| formula | case | theory | remark | ¹⁷O quadrupolar coupling constant C_Q [MHz] |
|---|---|---|---|---|
| InGaZnO₄ (amorphous) | O atom (bonded to 2 In, 1 Ga and 1 Zn; 3.33 Å from the defect) at an O vacancy holding two H (charge 0; as two H on metals; the missing O was bonded to 1 In, 1 Ga and 1 Zn; nearest metals Ga at 1.9 Å, Zn at 2.3 Å, In at 2.5 Å, Ga at 2.8 Å and Ga at 3.1 Å) | HSE06 on r2SCAN geometries | such values missed their lab check; a learned potential made the glass; includes a lasting rearrangement of the glass | 0.67 |